Calculated properties

Calculations on VO2(M1) with r2SCAN yield a TDDFT reflectance at 58.4 nm of 9.4 %, a TDDFT reflectance at 30.4 nm of 0.45 %, an absorption length at 58.4 nm (TDDFT) of 7.1 nm and an absorption length at 30.4 nm (TDDFT) of 18.8 nm.
Calculations on the (101) surface of MgHg4Te5 in I-4m2 with r2SCAN+rVV10 yield a γ_surf of 0.34 J m⁻².
Calculations on magnesium beryllium telluride (MgBe2Te3) in No. 9 with AMSET without the carriers' screening of phonons (r2SCAN's bands fitted to HSE06's, with spin-orbit coupling) yield a fraction of hole scattering due to polar phonons in the pure crystal at 600 K of 94 %, an AMSET peak σS² along the most favorable axis divided by σS² along the least favorable axis at equal p-type doping and 600 K of 1.1, a (S²σ)_max for hole doping along the highest-PF axis (AMSET, T = 600 K) of 13.6 μW/(cm K²), an AMSET electrical conductivity at 600 K for a hole concentration of 10¹⁹ cm⁻³ of 43 S/cm and a hole drift mobility μ computed using AMSET at a carrier density of 10¹⁹ cm⁻³ and 600 K of 27 cm² V⁻¹ s⁻¹.
With r2SCAN, we obtain for Nb6AlSb in Pm-3 an E_form of -0.29 eV/atom.
Calculations on gadolinium nickel telluride (Gd6NiTe2) in No. 189 with r2SCAN yield a ρ of 8.44 g/cm³, a formation energy ΔE_cp relative to the most competing phases of -2 meV atom⁻¹, an atomisation energy per atom of 4.49 eV/atom and a DOS at the Fermi level of 0.68 per eV per atom.
With HSE06, we obtain for magnesium aluminum oxide (MgAl2O4) in No. 11 a calculated minimum direct band gap of 6.63 eV.
Calculations on ordered MgSe0.2S0.8 in No. 139 with r2SCAN+rVV10 yield an E_form of -1.64 eV/atom.
With HSE06, we obtain for barium telluride (BaTe2) in No. 140 (remark: without LO-TO splitting) a highest optical phonon frequency at Γ of 185 1/cm.